Crystal & Space group & Functional & Result \\
\hline
TlPb$_8$O$_4$Br$_9$ & P4/n & r2SCAN+rVV10 & V$_{zz}$ at the Tl nucleus 0.165 ×10²¹ V/m²; EFG asymmetry parameter η at the Tl site 0.00; V$_{zz}$ at the O nucleus 1.55 ×10²¹ V/m²; EFG asymmetry parameter η at the O site 0.67; O quadrupolar coupling constant C$_Q$ (absolute value) 0.958 MHz; highest pure quadrupole resonance frequency of oxygen 0.268 MHz \\
Hf2V2GeSi & P4mm & r2SCAN meta-GGA & DOS at the Fermi level (SOC included) 0.38 per eV per atom \\